Simulation summary

diamond cubic Si (space group Fd-3m), Ta on Si's site, charge 0, spin 1/2, about D2d symmetry, nucleus: Ta with 4 Si at 2.51 Å, part of the defect and with the most spin
functional: r2SCAN on HSE06 geometries
N↑ − N↓ in the atom's Voronoi cell: 0.658 electrons

amorphous 2:1:2 indium-gallium-zinc oxide, In atom (bonded to 5 O at 2.07 to 2.20 Å), undefected host, quenched structure no. 4
functional: r2SCAN with semicore states
remark: such values missed their lab check, which had only other elements; a learned potential made the glass
indium-115 quadrupolar coupling C_Q: -156 MHz

Ti2InN MAX phase, r2SCAN-optimized geometry
functional: LAK + Boltzmann transport with a constant mean free path
remark: not checked against measurements
three-axis average of the transverse orbital MR at a field-mean free path product of 100 T nm: 1.2 %
three-axis average of the transverse orbital MR at a field-mean free path product of 1000 T nm: 38 %
three-axis-averaged longitudinal orbital magnetoresistance at Bλ = 100 T·nm: 0.41 %
three-axis-averaged longitudinal orbital magnetoresistance at Bλ = 1000 T·nm: 9.2 %

ZnO, lithium interstitial, defect charge of +1
functional: r²SCAN
remark: such values missed their lab check, which had only other elements
mean initial-state Zn 2p binding energy shift of 3 atoms at 2.4 Å from the defect centre, relative to the pristine crystal: 0.81 eV
mean initial-state Zn 2p binding energy shift of 3 atoms at 2.5 Å from the defect centre, relative to the pristine crystal: 0.72 eV

Mn substituting for Ru at the Σ5 (310)[001] symmetric tilt grain boundary in CsCl-type RuAl, 3.55 solute atoms per nm²
functional: LDA + Landauer transport
remark: the same calculation in r2SCAN missed its lab check on pure metals' clean boundaries; what a magnetic solute adds depends strongly on the functional; may not be converged
spin-up resistance-area product: 4.15 fΩ m²
spin-down specific resistance: 4.57 fΩ m²

baddeleyite-type HfO2, substitutional calcium on the hafnium site, charge -2, atom: O with 2 Hf at 1.96 to 2.04 Å and 1 Ca at 2.21 Å, 2.2 Å from the defect
functional: r²SCAN
ground-state Bader charge of O: -1.28 e
defect-induced change in the Bader charge on oxygen: 0.01 e

amorphous InGaZnO4 of low density (4.75 g/cm³), O atom (bonded to 2 In, 1 Ga and 1 Zn; 3.56 Å from the defect) at interstitial H (charge -1; as a hydroxyl; nearest metals Zn at 2.4 Å, In at 2.7 Å, In at 2.8 Å, Zn at 2.9 Å and In at 2.9 Å)
functional: HSE06 on r2SCAN geometries
remark: such values missed their lab check; a learned potential made the glass; metals trap two of the electrons, and in HSE06 such forms are almost never as stable as charge +1; includes a lasting rearrangement of the glass
C_Q (e²qQ/h) of ¹⁷O: 4.28 MHz

HfSi(011) surface (space group Pnma), outer planes as cut: Si2/Hf2/Hf2/Si2 at depths of 0.0/0.8/1.6/2.4 Å, axes: 6.9 × 3.8 × 5.2 Å
functional: r2SCAN+rVV10//rev-vdW-DF2
remark: not checked against measurements
surface energy σ: 2.29 J/m2

single Mo atom on suspended single-layer 1H-NbS2 with one V_S in the top face
functional: RPBE on rev-vdW-DF2 geometries
remark: not checked against measurements
through-sheet diffusion barrier from the deepest site: 1.80 eV

the gas-phase dissociative ionization e⁻ + WO2H(OiPr) → WO2(OiPr) + H⁺ + 2 e⁻
functional: PBE0-D3(BJ)//ωB97X-D3(BJ)
remark: not checked against measurements
0 K thermochemical limit for the reaction: 17.00 eV

polar orthorhombic (Pca21) Hf0.5Zr0.5O2 with Si on 6.25% of the cation sites and uncompensated vacancies on 3.12% of the O sites, stress-free, one quasi-random Hf15Zr15Si2O62 cell, single domain, axis 1 the long one and 3 along the polarization as counted from fluorite
functional: HSE
remark: not checked against measurements; the polar phase is strongly distorted
C44: 78 GPa
C55: 13 GPa
C66: 83 GPa

decomposition CH3Cl* → CH3* + Cl* over Si-terminated IrSi(011), indexed with b < a < c
functional: RPBE//rev-vdW-DF2
remark: not checked against measurements
ΔE of reaction with adsorbates at infinite separation: -2.02 eV